Mo$_7$O(P$_2$O$_7$)$_6$ (Cm, #8) was studied in r2SCAN, where its volumetric mass density equals 3.41 g/cm3, its E$_{hull}$ (compound itself excluded from the hull) equals 29 meV atom⁻¹, its cohesive energy of the solid equals 5.46 eV/atom and its density of states at the Fermi level equals 0.17 per eV per atom.
Within PBE, Ruddlesden-Popper Ba$_2$ZrO$_4$ (I4/mmm, #139) is found to have a volumetric mass density of 5.93 g/cm3, an E$_{hull}$ (compound itself excluded from the hull) of -10 meV atom⁻¹ and a cohesive energy of the solid of 6.30 eV/atom.
KOsO$_2$Cl$_2$ (C222$_1$, #20) was studied in r2SCAN, where its volumetric mass density equals 5.38 g/cm3, its E$_{hull}$ (compound itself excluded from the hull) equals 171 meV atom⁻¹, its cohesive energy of the solid equals 4.11 eV/atom and its density of states at the Fermi level equals 0.07 per eV per atom.
Within r2SCAN+rVV10, LiSmB$_4$O$_8$ (P2$_1$2$_1$2, #18) is found to have a volumetric mass density of 3.79 g/cm3 and an E$_{hull}$ (compound itself excluded from the hull) of 82 meV atom⁻¹.
Within r2SCAN, B2 CoSi (spin-restricted) is found to have a volumetric mass density of 7.00 g/cm3, a cohesive energy of the solid of 4.95 eV/atom and a density of states at the Fermi level of 0.991 per eV per atom. Experiment gives CoSi (cubic, P213) a density of 6.6 g/cm³.
Within PBE, monoclinic NaSbS$_2$ is found to have a volumetric mass density of 3.49 g/cm3, an E$_{hull}$ (compound itself excluded from the hull) of -53 meV atom⁻¹ and a cohesive energy of the solid of 3.17 eV/atom. As measured, NaSbS2 (β, NaCl type, high-temperature modification, Fm-3m) has a density of 3.6 g/cm³ (X-ray density).
Within r2SCAN+U, AgCaCrF$_6$ (P$\bar{3}$1c, #163) is found to have a volumetric mass density of 4.13 g/cm3 and an E$_{hull}$ (compound itself excluded from the hull) of 39 meV atom⁻¹.
Within r2SCAN, Ac$_2$V$_2$O$_3$Te$_2$ (I4/mmm, #139) is found to have a volumetric mass density of 7.73 g/cm3, an E$_{hull}$ (compound itself excluded from the hull) of 53 meV atom⁻¹ and a cohesive energy of the solid of 5.68 eV/atom.
Within r2SCAN+rVV10, HfAsPS$_2$ (P3m1, #156) is found to have a volumetric mass density of 5.10 g/cm3, an E$_{hull}$ (compound itself excluded from the hull) of 44 meV atom⁻¹ and a cohesive energy of the solid of 4.93 eV/atom.
Within r2SCAN, GaPO$_4$ (C2, #5) is found to have a volumetric mass density of 2.69 g/cm3, an E$_{hull}$ (compound itself excluded from the hull) of 28 meV atom⁻¹ and a cohesive energy of the solid of 5.22 eV/atom. In experiments on GaPO4 (trigonal, P3121), the density is 3.567 g/cm³.
Mn$_2$SnBi$_2$ (Ibam, #72) was studied in r2SCAN, where its volumetric mass density equals 8.65 g/cm3, its cohesive energy of the solid equals 2.74 eV/atom and its density of states at the Fermi level equals 0.541 per eV per atom.
Within r2SCAN+U, Cr$_2$Nb$_4$O$_{13}$ (C2/m, #12) is found to have a volumetric mass density of 3.94 g/cm3 and an E$_{hull}$ (compound itself excluded from the hull) of 93 meV atom⁻¹.